{"compound": "Cr₄InNaTe₈", "space_group": "F4̄3m", "method": "DFT-r2SCAN", "net magnetization [Bohr magnetons per atom]": 0.86}
{"compound": "CuIrLa₂O₆", "space_group": "P1̄", "method": "r2SCAN+rVV10", "net magnetization [Bohr magnetons per atom]": 0.20}
{"compound": "Co2NiPt", "space_group": "P42/mmc", "method": "DFT-r2SCAN", "net magnetization [Bohr magnetons per atom]": 1.30}
{"compound": "antipolar orthorhombic O₂Zr", "method": "DFT-r2SCAN", "net magnetization [Bohr magnetons per atom]": 0.00}
{"compound": "B₃CuS₄", "space_group": "P2₁/m", "method": "DFT-PBE", "net magnetization [Bohr magnetons per atom]": 0.00}
{"compound": "GaTaF6", "space_group": "Fm-3m", "method": "PBE0", "net magnetization [Bohr magnetons per atom]": 0.00}
{"compound": "ThNbSCl7", "space_group": "P-1", "method": "r2SCAN+rVV10", "net magnetization [Bohr magnetons per atom]": 0.00}
{"compound": "F₂HNSr₂", "space_group": "P3m1", "method": "r2SCAN+rVV10", "net magnetization [Bohr magnetons per atom]": 0.00}